Computed values

formula & case & functional & remark & result \\
\hline
reaction Rh(EtCp)(cod)* + O* → Rh(cyclo[C(CHCH3)CHCHCHCH])(cod)* + OH* on Rh(100) & cod: 1,5-cyclooctadiene & r²SCAN+rVV10//rev-vdW-DF2 & this method puts whole depositions too far uphill; an adsorbed state has a lower form, perhaps behind a barrier; an adsorbate's ring lies on the surface, and has nearly left its metal & energy of reaction with all species adsorbed separately -2.35 eV \\
reaction Ru(C2H5)Cp(CO)2* → RuCp(CO)2* + C2H5* on Ru(0001) precovered with 5.0 C2H5 per nm² & slab cell with a surface area of 1.59 nm² & optB88-vdW//rev-vdW-DF2 & the same calculation in rev-vdW-DF2 missed its lab check on clean surfaces' barriers; the layer rearranges into a higher form than its reference, and a lower one may exist; the search may have missed a lower arrangement of the layer; it binds differently on the clean surface & transition-state energy relative to that on the clean surface, both referenced to the gas phase 1.57 eV \\
α-cristobalite SiO$_{2}$(101) surface with a single-silanol density of 4.9 nm⁻² & reaction O-V(NMe2)3* + H2O + H2O → O-V(NMe2)2(OH)* + HNMe2 + H2O (co-reactant's ligand exchange; following O-H* + V(NMe2)4 → O-V(NMe2)3* + HNMe2; the grafted V is bonded to one O of the surface), in-plane supercell area 1.63 nm² & transition-state theory on r²SCAN+rVV10 & this method missed its lab check on barriers; the products lie above the transition state; the reference surface isn't in its lowest form; the reference surface relaxed to a lower form & lg(k/s⁻¹), adsorbed state → TS, at 100 °C 8.6; lg(k/s⁻¹), adsorbed state → TS, at 200 °C 8.8; lg(k/s⁻¹), adsorbed state → TS, at 300 °C 8.9; lg(k/s⁻¹), adsorbed state → TS, at 400 °C 8.9 \\
aluminum nitride (AlN) & Y incorporated on the Al sublattice next to interstitial H, charge 0, spin 1/2, about Cs symmetry, nucleus: N with 4 Al at 1.89 to 1.93 Å and 1 H at 2.04 Å, 2.04 Å from the atom with the most spin, mean of 2 alike & PBEsol on HSE06 geometries & this charge is never the stable one & a$_{iso}$(¹⁴N) 13.6 MHz; dipolar hyperfine coupling T of ¹⁴N (A∥ = A$_{iso}$ + 2T) 4.42 MHz; quadrupolar coupling constant C$_{Q}$ for nitrogen-14 0.30 MHz; Voronoi atomic spin population ρ 0.085 electrons \\
bare monoclinic HfO2(001) & Si atom (in F3Si; bonded to 3 F, and to O of the surface) of reacted SiF4 (split into F3Si (on Hf and O) and F (on Hf)), coverage 0.95 per nm² & PBEsol ΔSCF on r²SCAN+rVV10 geometries & not checked against measurements; the surface is metastable, as it has a lower form; other products may be lower & E$_{B}$(Si 2p3/2) − E$_{B}$(Si 2p3/2 of Si bonded to 4 F in gas-phase SiF$_{4}$) -1.56 eV \\
LiF(100) & ligand transfer F* + CH3COCl → Cl* + CH3COF, which hands Cl to a top Li atom (originally bonded to 5 F), 1.18 nm² slab cell & r²SCAN+rVV10 & not checked against measurements & E$_{ads}$ of the reactant prior to reaction (more negative = stronger binding) -0.42 eV; net reaction energy including product desorption, relative to the separated reactants 0.13 eV; reaction energy from the separated reactants to the adsorbed products, before desorption -0.39 eV; reaction energy of the product desorption step 0.52 eV \\
SiH$_{2}$CH$_{3}$(ads) on Si-terminated t-WSi$_{2}$(112) (Cl precoverage = 8.0 nm⁻²) & slab cell with a surface area of 1.24 nm² & r²SCAN+rVV10//rev-vdW-DF2 & the same calculation in rev-vdW-DF2 missed its lab check on clean surfaces; the surface itself rearranges; the layer rearranges into a higher form than its reference, and a lower one may exist; the layer has a lower arrangement that the search missed; may include a further rebuilding of the surface & ΔE$_{f}$ (vs. CH$_{4}$(g), SiH$_{4}$(g), H$_{2}$(g)) 0.03 eV \\
low-density a-InGaZnO$_{4}$ (ρ = 5.24 g/cm³) & In atom (bonded to 5 O; 2.84 Å from the defect) at interstitial H (charge +1; as a hydroxyl; nearest metals Zn at 2.4 Å, Zn at 2.4 Å, Zn at 2.7 Å, In at 2.8 Å and Ga at 2.9 Å) & LAK on r²SCAN geometries & such values missed their lab check, which had only other elements; a learned potential made the glass; includes a lasting rearrangement of the glass & quadrupole coupling constant C_Q of ¹¹⁵In 139 MHz \\